PbSi17O36 [I-4], (310) surface | r2SCAN meta-GGA (remark: may be polar) | specific surface energy: 1.68 J/m2
half-Heusler MgCuSb, (331) facet | r2SCAN meta-GGA | specific surface energy: 0.94 J/m2
ScCuSb [P-6m2], (10-16) surface | r2SCAN meta-GGA | specific surface energy: 1.00 J/m2
Nb5WOs2 [P-4m2], (212) facet | r2SCAN meta-GGA | specific surface energy: 3.12 J/m2